Simulation summary

According to ωB97M-V/C-PCM//B3LYP-D4, the aqueous cleavage of the Si-Ge bond of Si(OSiH3)(GeH3)2-GeH3 (a cluster model of SiGe under its native oxide) by water (3 further explicit waters, in pure water, direct path with no adduct) (remark: this method missed its lab check) has a ΔG(separated reactants → reactant complex) at 25 °C of 41.0 kJ/mol, a Gibbs free energy ΔG of transition state 1 (where Si–O forms, Si–Ge breaks and H is transferred) relative to the reactants at infinite separation at 25 °C of 97.1 kJ/mol, a free energy at 25 °C of the bond-cleaved intermediate with a new group on the centre, relative to the isolated reactants of 81.6 kJ/mol, a ΔG(separated reactants → TS2) at 25 °C with 2 H transfers in TS2 of 86.8 kJ/mol and a ΔG(separated reactants → product complex) at 25 °C of -53.6 kJ/mol.
At the r2SCAN meta-GGA level, Hf on Al's site at the antiphase boundary on (112) in NiAl in Pm-3m (with a shift of 1/2[11-1]) (remark: not checked against measurements) shows an E_seg at the site nearest the fault plane, negative for binding of -0.327 eV and an E_seg at the most stable site near the fault, negative for binding of -0.339 eV.
According to ωB97M-V/C-PCM//B3LYP-D4, the breaking of the Si-Si bond by HF in aqueous solution (SiGe modeled as the cluster SiH(GeH3)2-SiH3) (3 further explicit waters, etchant at 1 mol/L, direct path with no adduct) (remark: this method missed its lab check) has a ΔG(separated reactants → reactant complex) at 25 °C of 43.5 kJ/mol, a ΔG(separated reactants → TS, 25 °C) for concerted Si–F formation, Si–Si cleavage and 3 H transfers of 131.9 kJ/mol and a ΔG(separated reactants → product complex) at 25 °C of -35.2 kJ/mol.
According to r2SCAN with semicore states, the 24 Zn atoms in a-InGaZnO4 (low density, 4.75 g/cc) (defect-free, quenched sample 8) (remark: such values missed their lab check; a learned potential made the glass) has an average absolute nuclear quadrupole coupling constant C_Q of ⁶⁷Zn across all sites of 33.5 MHz, a mean absolute ⁶⁷Zn C_Q of the 5 ZnO3 sites of 52.2 MHz and a mean absolute ⁶⁷Zn C_Q of the 17 ZnO4 sites of 28.6 MHz.
At the HSE06 on r2SCAN+rVV10 geometries level, Ba-doped tetragonal (P42/nmc) Hf0.5Zr0.5O2 with Ba on 3.12% of cation sites and compensating vacancies on 1.56% of O sites (clamped to the polar phase's (111) plane at +3% biaxial strain, in its own lowest orientation, one quasi-random Zr16Hf15BaO63 cell) (remark: not checked against measurements; the tetragonal cell is distorted, and is tetragonal only on average) shows a computed band gap (counting any defect levels) of 5.40 eV.
At the r2SCAN+rVV10 level, the band of the O-H stretch of hydrogen-bonded OH bonded to two Hf (one mode per cell) at the reacting site before the step O-H* + ZnEt2 → O-ZnEt* + C2H6 on hydroxylated m-HfO2(-111) with 2.3 terminal and 2.3 bridging OH groups per nm² (1.3 nm² cell) (remark: such values missed their lab check in r2SCAN+rVV10; rough for a hydrogen-bonded group) shows a band position with Morse anharmonic correction of 2813 cm⁻¹.
According to r2SCAN+rVV10//rev-vdW-DF2, SiCl adsorbed on Si-terminated ZrSi2(021) (axes c < a < b) (remark: the same calculation in rev-vdW-DF2 missed its lab check) has a formation energy taking SiH4(g), HCl(g) and H2(g) as reference states of -1.76 eV.
At the r2SCAN+rVV10//rev-vdW-DF2 level, the reaction Mo(CO)6* + O* → Mo(CO)5* + CO2* on Mo(321) (remark: the same calculation in rev-vdW-DF2 missed its lab check; a lower path, on which other bonds change too, may exist) shows an E_TS − E_IS, with the reactants adsorbed separately as the initial state of 2.25 eV.
At the r2SCAN + T-matrix and Boltzmann transport level, a hydrogen interstitial in c-BAs (charge -1, no free-carrier scattering) (remark: this method missed its lab check on dopants that give free carriers) shows a number density of defects degrading the 300 K lattice thermal conductivity by 10% of 8.5e+17 cm⁻³ and a number density of defects degrading the 300 K lattice thermal conductivity by 50% of 8.7e+18 cm⁻³.
At the r2SCAN+rVV10 level, rutile-structured TiO2 with Sc-for-Ti and F-for-O substitutions (2 and 2, respectively, per 8-f.u. supercell) (lowest arrangement found, stress-free, space group P1) (remark: not checked against measurements) shows an O contribution to the valence band maximum of 0.96, a normalized projection of the CBM onto Ti atoms of 0.94 and a normalized projection of the CBM onto O atoms of 0.05.
At the HSE06 hybrid DFT level, the boron–vacancy pair in Si (net spin 1 μB at charge 0 and 2 μB at charge -1) (remark: the spin is unsure) shows an acceptor level (0/-1) above E_v of 0.75 eV and an acceptor level (0/-1) below E_c of 0.39 eV.
According to DFT-LDA, a coherent, periodic (001) multilayer of perovskite-phase SrTiO3 and BaTiO3 (1 and 3 cation planes in turn, stress-free, space group Cm, pseudocubic axes a ≤ b) (remark: the same calculation in PBEsol on the r2SCAN+rVV10 structure missed its lab check) has an aa component of the electronic dielectric tensor of 6.31, an electronic dielectric constant ε_∞ along b of 6.31 and an optical permittivity ε_∞ along c of 6.35.
According to r2SCAN-D4/SMD//B3LYP-D4, the aqueous Si(CH2SiH3)F2-CH2SiH3 + H2O reaction (Si–C cleavage, cluster model of SiC or SiCO) (3 further explicit waters, in pure water, direct path with no adduct) (remark: this method missed its lab check) has a ΔG(separated reactants → reactant complex) at 25 °C of 23.9 kJ/mol, a Gibbs energy of the transition state relative to the separated reactants (Si-O forms, Si-C breaks and 4 H transfers, 25 °C) of 152.3 kJ/mol and a ΔG(separated reactants → product complex) at 25 °C of -71.9 kJ/mol.
At the LAK on r2SCAN geometries level, an In atom (neighbours O at 2.08, 2.13, 2.19, 2.22, 2.27 and 2.40 Å; nearest metal Ga at 3.08 Å; 4.6 Å from the defect) at an O vacancy holding two H (charge +1; as two H on metals; the missing O was bonded to 1 In and 3 Zn; nearest metals Zn at 2.0 Å, Zn at 2.1 Å, In at 2.2 Å, Zn at 2.8 Å and Zn at 3.3 Å) in amorphous indium gallium zinc oxide with an atomic ratio of In:Ga:Zn = 3:1:1 (remark: a learned potential made the glass; the structure isn't a minimum in HSE06; the isotropic part lacks core polarization; this form is never the stable one in HSE06) shows a ¹¹⁵In isotropic hyperfine coupling constant of -42.3 MHz, an A_min(¹¹⁵In) (hyperfine principal value of smallest magnitude) of -40.2 MHz, a ¹¹⁵In hyperfine interaction along the principal axis of second-strongest coupling of -43.2 MHz and a ¹¹⁵In hyperfine coupling tensor principal component (largest in magnitude) of -43.5 MHz.
According to ωB97M-V//ωB97X-D3(BJ), the gas-phase dissociation RuOCl3 → RuOCl2 + Cl (remark: not checked against measurements; a ground state's spin is unsure) has a 0 K bond dissociation energy of 2.15 eV.
According to LAK on r2SCAN geometries, an O atom (bonded to 1 In and 3 Zn; 2.94 Å from the defect) at an O vacancy holding one H (charge +1; as H on metal; the missing O was bonded to 2 In and 2 Zn; nearest metals Zn at 1.8 Å, Zn at 2.3 Å, In at 2.5 Å, In at 2.6 Å and Zn at 2.8 Å) in amorphous In-Zn-O with In:Zn = 1:3 (remark: such values missed their lab check; a learned potential made the glass) has a C_Q(¹⁷O) of -2.27 MHz.
According to r2SCAN+rVV10, antipolar orthorhombic (Pbca) Hf0.5Zr0.5O2 with Be on 3.12% of the cation sites and compensating vacancies on 1.56% of the O sites (stress-free, one quasi-random Zr16Hf15BeO63 cell) (remark: not checked against measurements) has a computed band gap (counting any defect levels) of 4.41 eV.
According to PBE0-D3(BJ), the gas-phase reaction MoO2F2 + H2 → MoO2HF + HF (remark: not checked against measurements) has a single-step enthalpy of the transition state relative to separated reactants at 298 K of 150.0 kJ/mol and an activation entropy at 298 K and 1 bar for a single step, relative to separated reactants of -114 J/(mol K).
At the r2SCAN ΔSCF on r2SCAN+rVV10 geometries level, a C atom (in C11H22HfN3; bonded to 2 C and Hf, and to Al and Ru of the surface) of reacted HfCp(NMe2)3 (split into C11H22HfN3 (on Al and Ru) and H (on Ru)) on bare RuAl(110) (coverage 1.00 per nm²) (remark: not checked against measurements; other products may be lower) shows a core-level C 1s binding-energy shift (relative to C bonded to H, 2 C and Hf in gaseous HfCp(NMe2)3, after adding the adsorbate-free surface's work function) of -1.50 eV, an initial-state part of the C 1s shift (relative to C bonded to H, 2 C and Hf in gaseous HfCp(NMe2)3, after adding the adsorbate-free surface's work function) of 1.43 eV and a final-state (screening) part of the C 1s shift (relative to C bonded to H, 2 C and Hf in gaseous HfCp(NMe2)3, after adding the adsorbate-free surface's work function) of -2.93 eV.
According to r2SCAN meta-GGA, an O vacancy (charge +1; the missing O was bonded to 1 In, 1 Ga and 1 Zn; nearest metals Ga at 1.8 Å, In at 2.3 Å, Zn at 2.6 Å, Ga at 3.4 Å and Zn at 3.5 Å) in amorphous indium gallium zinc oxide with an atomic ratio of In:Ga:Zn = 2:1:1 (remark: not checked against measurements; a learned potential made the glass; it may ionize in a larger cell; this form is never the stable one in HSE06) has an overall ESR hyperfine broadening from In, Ga and H nuclei (standard deviation σ) of 89.4 mT, a square root of the second central moment of the full EPR spectrum due to In, Ga and H hyperfine interactions without the nucleus contributing most of 53.0 mT and a spin-density participation ratio normalised to a cell of about 170 atoms of 0.045.
At the r2SCAN+rVV10 level, a rearranged form of amorphous Si3N4 with F and NH, after replacing 3.4 N per nm² by 3 F each (1.16 nm² cell) (remark: a rebuilt layer, which a real surface needn't reach; one patch of a glass that a learned potential made) shows a mean QTAIM (Bader) atomic charge of added F bonded to 1 Si of -0.87 e and a r(F-Si), average bond length for added F atoms bonded to 1 Si of 1.583 Å.
According to RPBE//r2SCAN+rVV10, the reaction SiMe3(NMe2) → C5H14NSi* + H* (by C-H scission; SiMe3(NMe2) = (dimethylamino)trimethylsilane) on bare Ir(111) (1.02 nm² cell) (remark: not checked against measurements) has a reaction energy with the products still adsorbed and the surface annealed, referenced to the separated reactants of 0.57 eV.
At the DFT (PBEsol) level, a zinc-for-aluminum substitution next to a vacancy on the aluminum sublattice in AlN (in the lowest form on its migration path) (remark: the pair may not be bound; a rival form or path lies close; not checked against measurements) shows a trace of the relaxation volume tensor for q = -4, E_F at the VBM of 11.5 Å3 and a V_rel (q = -4, E_F = CBM) of -14.9 Å3.
According to RPBE//rev-vdW-DF2, IrI3* dissociation to IrI2* + I* on Si-terminated IrSi(011) (cell axes ordered b < a < c) (remark: this method puts whole depositions too far uphill) has a surface reaction energy ΔE, each adsorbate in its own cell of -0.55 eV.